Computed values

When In3P2As (Cm) (50% unlike-species pairs, Cm ordering) is calculated with rSCAN (remark: doubtful: it includes the strain energy of another functional's geometry), the enthalpy of formation is -0.38 eV/atom. We ran PET-OMat-S (machine-learned potential) on Al5P2As3 (R3m) and found that its enthalpy of formation is -0.53 eV/atom.